{"formula": "one Al adatom on Si(111):F (one F on each surface Si)", "xc": "HSE06+D3(BJ)//r2SCAN+rVV10", "remark": "the same calculation in r2SCAN+rVV10 missed its lab check on metal adatoms; the program warned about an electronic state; an idealized termination", "adatom binding energy relative to the free atom (negative = bound) [eV]": -1.644}
{"formula": "surface reaction Si2Cl6(ads) → 2 SiCl3(ads) on Co/Si-terminated CoSi(100) with 3.4 PF3 per nm² coadsorbed", "case": "1.17 nm² cell", "xc": "harmonic transition-state theory on RPBE//rev-vdW-DF2", "remark": "the barrier may be far too high, as the path may not begin at the reactant's lowest pose; may be too fast, as any rise to the separated fragments isn't counted; further bonds break past the saddle", "base-10 logarithm of the reaction probability per incident gas molecule at 300 °C, if not blocked by the layer": -38.6}
{"formula": "CH3CH(CH3)OH/Ru(0001) precovered with dmpd at a density of 1.3 nm⁻²", "case": "1.59 nm² cell, dmpd: 2,4-dimethylpentadienyl", "xc": "RPBE//rev-vdW-DF2", "remark": "the same calculation in rev-vdW-DF2 missed its lab check on clean surfaces; the clean surface's cell may differ in width", "shift in adsorption energy vs. the clean surface (positive if weaker) [eV]": 0.18}
{"formula": "GaN(10-10), with one OH on each top Ga and one H on each top N", "case": "recoil ejection of NH from the surface, kick along the outward normal to the group NH as a whole, which has 3 N-Ga bonds to the surface and whose N lies 2.22 Å below the highest atom, 0.99 nm² cell at 0 K, one trajectory after a recoil of 8.318 eV", "xc": "r2SCAN molecular dynamics", "F_restoring on NH at t = 108.05 fs [eV/Å]": -0.39, "F_restoring on NH at t = 131.03 fs [eV/Å]": -0.29, "F_restoring on NH at t = 149.52 fs [eV/Å]": 0.01, "F_restoring on NH at t = 168.84 fs [eV/Å]": 0.03, "F_restoring on NH at t = 187.89 fs [eV/Å]": 0.04}
{"formula": "reconstructed hydroxylated tetragonal SrTiO3(001), SrO-terminated, with OH bridging two Sr and lattice OH, after adsorbing 6.6 HCl per nm²", "case": "removal of one surface atom as SrCl2(g), 1.21 nm² cell", "xc": "r2SCAN+rVV10", "remark": "not checked against measurements; a rebuilt layer, which a real surface needn't reach; an upper bound", "minimum removal energy over the sites sampled, any ligands coming from the surface [eV]": 3.87}
{"formula": "free-standing (010) slab of antipolar orthorhombic (Pbca) ZrO2 with 6 cation layers", "case": "indexed on a 10.1 × 5.3 × 5.1 Å cell, with 2 HF taken up on each face per 51 Å² cell", "xc": "one-shot HSE06 on r2SCAN+rVV10 orbitals and geometries", "remark": "not checked against measurements; the bare film is only metastable; sensitive to the arrangement of H", "shift in bulk-based ionization potential from the bare-slab value (averaged over both surfaces) [eV]": -1.12}
{"formula": "gas-phase protolysis TiCpCl3 + N2H4 → Ti(NH2NH)CpCl2 + HCl", "xc": "ωB97M-V on a saddle from the learned potential OrbMol-v2", "remark": "not checked against measurements; DFT didn't confirm this saddle", "saddle-point electronic energy relative to the reactant asymptote on the singlet PES (step 2 of 2) [kJ/mol]": -7.4}
{"formula": "fluorinated α-phase Al2O3(0001) with 15.3 F per square nanometre", "case": "ligand transfer F* + Al(CH3)3 → CH3* + AlF(CH3)2, which hands CH3 to a top Al atom (originally bonded to 3 O and 3 F; already with 2 CH3 in place of as many F), 1.37 nm² cell", "xc": "RPBE//r2SCAN+rVV10", "remark": "r2SCAN+rVV10 missed its lab check on barriers; a lower path may exist; a surface atom is also pulled from its site; other bonds change too; the saddle may be that of another motion", "barrier height measured from the adsorbed state [eV]": 0.66, "TS energy relative to separated reactants [eV]": 0.92, "reverse barrier height referenced to an intermediate [eV]": 1.03, "overall barrier including desorption (largest rise from any state to a later one) [eV]": 0.92}